trigonal KLiBeTe2 (potassium lithium beryllium telluride) [P3m1]
functional: vdW-DF3-opt2
effective mass of electrons: 0.21 m_0

rhombohedral Ta-Nb-Au compound TaNb2Au6 [R-3m], under an applied pressure of 4 GPa
functional: r2SCAN+SOC
mean atomic volume: 17 Å^3/atom